Simulation summary

## orthorhombic MgCoAlO4 (space group Imma)
r²SCAN results
computed band gap: 1.8 eV

## rhombohedral Mg26SnAs18 (space group R-3m)
r2SCAN+rVV10 results
computed band gap: 1.4 eV

## Mg6NiFeO8 (space group Immm)
r2SCAN+U results
computed band gap: 2.4 eV

## monoclinic NdSm2Ta3O12 (space group C2/c)
HSE results
remark: 4f levels left out
computed band gap: 5.7 eV

## tetragonal Ti3S (space group P4/nmm)
GGA-PBEsol results
computed band gap: 0.0 eV
expt.: Ti3S (phase not stated): band gap = 0 eV (metallic, no gap)

## Cu3PS4 (space group I-42m)
r2SCAN+rVV10 results
computed band gap: 1.3 eV

## tetragonal CsRa2Nb3O10 (space group P4/mmm)
r²SCAN results
computed band gap: 2.0 eV

## tetragonal Pr7O8Te2 (space group I4mm)
HSE results
remark: 4f levels left out
computed band gap: 0.0 eV

## Ge3N4 (space group P63/m)
HSE results
computed band gap: 3.4 eV

## orthorhombic Sr2Sc2O5 (space group Ima2)
HSE results
computed band gap: 4.8 eV

## monoclinic TlCuZn14S16 (space group Cm)
r2SCANh results
computed band gap: 1.5 eV

## monoclinic HfFeP6 (space group C2/m)
HSE results
computed band gap: 0.0 eV